{"formula": "ordered Sr0.5Ca0.5Se", "sg": "P4/nmm", "case": "Se self-interstitial", "xc": "r²SCAN+rVV10 with HSE06 band edges", "(+1/0) thermodynamic transition level above the valence band edge [eV]": 0.34, "(+1/0) thermodynamic transition level below the conduction band edge [eV]": 2.65}
{"formula": "Zn2TaN3", "sg": "Cmc21", "case": "Zn vacancy", "xc": "hybrid DFT (HSE06)", "(-1/-2) thermodynamic transition level above the valence band edge [eV]": 1.14, "(-1/-2) thermodynamic transition level below the conduction band edge [eV]": 2.36}
{"formula": "ZrMo2O8", "sg": "C2/m", "case": "interstitial Mo", "xc": "r²SCAN+rVV10 with HSE06 band edges", "remark": "further charges may be stable", "(+3/+2) thermodynamic transition level above the valence band edge [eV]": 2.89, "(+3/+2) thermodynamic transition level below the conduction band edge [eV]": 1.40, "(+2/+1) thermodynamic transition level above the valence band edge [eV]": 2.99, "(+2/+1) thermodynamic transition level below the conduction band edge [eV]": 1.30, "(+1/0) thermodynamic transition level above the valence band edge [eV]": 4.02, "(+1/0) thermodynamic transition level below the conduction band edge [eV]": 0.27}
{"formula": "Sr2BN2F", "sg": "Pnma", "case": "B on N's site, site 4c at 0.32 0.25 0.73", "xc": "hybrid DFT (HSE06)", "(-1/-2) thermodynamic transition level above the valence band edge [eV]": 3.01, "(-1/-2) thermodynamic transition level below the conduction band edge [eV]": 0.73}
{"formula": "Sr3Al2As4", "sg": "C2/c", "case": "As vacancy, site 8f at 0.16 0.08 0.57", "xc": "DD-RSH-CAM", "remark": "further charges may be stable", "(+3/+2) thermodynamic transition level above the valence band edge [eV]": 0.19, "(+3/+2) thermodynamic transition level below the conduction band edge [eV]": 1.72, "(+2/+1) thermodynamic transition level above the valence band edge [eV]": 0.28, "(+2/+1) thermodynamic transition level below the conduction band edge [eV]": 1.63, "(+1/0) thermodynamic transition level above the valence band edge [eV]": 1.25, "(+1/0) thermodynamic transition level below the conduction band edge [eV]": 0.66}
{"formula": "BaRh2Si9", "sg": "C2/c", "case": "Ba vacancy", "xc": "hybrid DFT (HSE06)", "(0/-1) thermodynamic transition level above the valence band edge [eV]": 0.00, "(0/-1) thermodynamic transition level below the conduction band edge [eV]": 0.34, "(-1/-2) thermodynamic transition level above the valence band edge [eV]": 0.01, "(-1/-2) thermodynamic transition level below the conduction band edge [eV]": 0.33}
{"formula": "ordered GaSb0.25As0.75", "sg": "P-43m", "case": "As vacancy", "xc": "r²SCAN+rVV10 with HSE06 band edges", "(+1/-1) thermodynamic transition level above the valence band edge [eV]": 0.18, "(+1/-1) thermodynamic transition level below the conduction band edge [eV]": 0.65}
{"formula": "CuAu-type In0.5Ga0.5P", "case": "P self-interstitial", "xc": "r²SCAN with HSE06 band edges", "(+1/0) thermodynamic transition level above the valence band edge [eV]": 0.87, "(+1/0) thermodynamic transition level below the conduction band edge [eV]": 0.88, "(0/-1) thermodynamic transition level above the valence band edge [eV]": 1.16, "(0/-1) thermodynamic transition level below the conduction band edge [eV]": 0.59}
{"formula": "wurtzite AlN", "sg": "P6_3mc", "case": "pair made of a substitutional Be impurity at the Al site and a substitutional Ca impurity at the Al site", "xc": "PBE0", "remark": "the host may rearrange around Be_Al–Ca_Al(+1)", "(+1/0) thermodynamic transition level above the valence band edge [eV]": 1.04}
{"formula": "Ba2Sb2Zn", "sg": "Ibam", "case": "substitutional La impurity at the Ba site", "xc": "r²SCAN+rVV10 with HSE06 band edges", "(+1/0) thermodynamic transition level above the valence band edge [eV]": 0.77, "(+1/0) thermodynamic transition level below the conduction band edge [eV]": 0.03}
{"formula": "ordered Ba1.5Ca0.5Si", "sg": "Ibam", "case": "Ca vacancy", "xc": "r²SCAN with HSE06 band edges", "remark": "further charges may be stable", "(+3/-2) thermodynamic transition level above the valence band edge [eV]": 0.09, "(+3/-2) thermodynamic transition level below the conduction band edge [eV]": 0.25}
{"formula": "Ca2O3Sr", "sg": "P-3m1", "case": "substitutional Cl impurity at the O site, site 1b at 0 0 0.5", "xc": "hybrid DFT (HSE06)", "(+1/0) thermodynamic transition level above the valence band edge [eV]": 4.97, "(+1/0) thermodynamic transition level below the conduction band edge [eV]": 0.03}
{"formula": "C18H12Lu2O14", "sg": "P-1", "case": "C vacancy, site 2i at 0.13 0.45 0.08", "xc": "hybrid DFT (HSE06)", "remark": "further charges may be stable", "(+1/0) thermodynamic transition level above the valence band edge [eV]": 0.24, "(+1/0) thermodynamic transition level below the conduction band edge [eV]": 4.09}
{"formula": "Ba2BiTaO6", "sg": "C2/m", "case": "Ti on Ta's site", "xc": "hybrid DFT (HSE06)", "remark": "The perfect crystal gains by a distortion that a defect or a carrier set off in another calculation, so it is probably unstable at 0 K, and these numbers are for the undistorted form", "(-1/-2) thermodynamic transition level above the valence band edge [eV]": 2.83, "(-1/-2) thermodynamic transition level below the conduction band edge [eV]": 0.71}
{"formula": "InO6Sr2Ta", "sg": "C2/m", "case": "substitutional Sn impurity at the In site", "xc": "hybrid DFT (HSE06)", "(+1/-1) thermodynamic transition level above the valence band edge [eV]": 4.62, "(+1/-1) thermodynamic transition level below the conduction band edge [eV]": 1.10}
{"formula": "CaAl4S7", "sg": "Pmn21", "case": "Mg on Al's site, site 4b at 0.25 0.84 0.73", "xc": "hybrid DFT (HSE06)", "remark": "further charges may be stable", "(+1/-1) thermodynamic transition level above the valence band edge [eV]": 0.83, "(+1/-1) thermodynamic transition level below the conduction band edge [eV]": 3.69}
{"formula": "ordered CaZr0.5Ti0.5SiO5", "sg": "P-1", "case": "Si vacancy", "xc": "r²SCAN with HSE06 band edges", "remark": "further charges may be stable", "(+4/+3) thermodynamic transition level above the valence band edge [eV]": 0.52, "(+4/+3) thermodynamic transition level below the conduction band edge [eV]": 4.50, "(+3/+1) thermodynamic transition level above the valence band edge [eV]": 1.76, "(+3/+1) thermodynamic transition level below the conduction band edge [eV]": 3.25, "(+1/0) thermodynamic transition level above the valence band edge [eV]": 1.85, "(+1/0) thermodynamic transition level below the conduction band edge [eV]": 3.16}
{"formula": "AgBa2Sb", "sg": "Fm-3m", "case": "Sb vacancy", "xc": "r²SCAN+rVV10 with HSE06 band edges", "(+1/0) thermodynamic transition level above the valence band edge [eV]": 0.47, "(+1/0) thermodynamic transition level below the conduction band edge [eV]": 0.00}
{"formula": "HfS2", "sg": "Fd-3m", "case": "Li at an interstitial site", "xc": "r²SCAN with HSE06 band edges", "remark": "Its formation energy is below zero at every Fermi level, so either the crystal takes up this defect in bulk, or a competing phase that would limit it isn't listed", "(+1/0) thermodynamic transition level above the valence band edge [eV]": 1.43, "(+1/0) thermodynamic transition level below the conduction band edge [eV]": 0.00}
{"formula": "In2S2Se2Zn", "sg": "P1", "case": "substitutional Li impurity at the Zn site", "xc": "DD-RSH-CAM", "remark": "further charges may be stable", "(+1/0) thermodynamic transition level above the valence band edge [eV]": 0.35, "(+1/0) thermodynamic transition level below the conduction band edge [eV]": 2.27, "(0/-1) thermodynamic transition level above the valence band edge [eV]": 0.47, "(0/-1) thermodynamic transition level below the conduction band edge [eV]": 2.15}
{"formula": "LaMg2N4Nb", "sg": "Pmn2_1", "case": "substitutional Co impurity at the Mg site", "xc": "r²SCAN with HSE06 band edges", "(+2/+1) thermodynamic transition level above the valence band edge [eV]": 0.67, "(+2/+1) thermodynamic transition level below the conduction band edge [eV]": 2.83, "(+1/0) thermodynamic transition level above the valence band edge [eV]": 1.27, "(+1/0) thermodynamic transition level below the conduction band edge [eV]": 2.23, "(0/-1) thermodynamic transition level above the valence band edge [eV]": 2.63, "(0/-1) thermodynamic transition level below the conduction band edge [eV]": 0.87}
{"formula": "cubic O3Sc2", "sg": "Ia-3", "case": "substitutional N impurity at the O site", "xc": "hybrid DFT (HSE06)", "remark": "further charges may be stable", "(0/-1) thermodynamic transition level above the valence band edge [eV]": 2.21, "(0/-1) thermodynamic transition level below the conduction band edge [eV]": 3.50}
{"formula": "ordered Mg0.5Hg0.25Cd0.25Se", "sg": "I-42m", "case": "substitutional F impurity at the Se site", "xc": "r²SCAN+rVV10 with HSE06 band edges", "(+1/-1) thermodynamic transition level above the valence band edge [eV]": 1.47, "(+1/-1) thermodynamic transition level below the conduction band edge [eV]": 0.51}
{"formula": "Al5Lu3O12", "sg": "Ia-3d", "case": "H at an interstitial site", "xc": "DD-RSH-CAM", "(+1/-1) thermodynamic transition level above the valence band edge [eV]": 5.76, "(+1/-1) thermodynamic transition level below the conduction band edge [eV]": 2.77}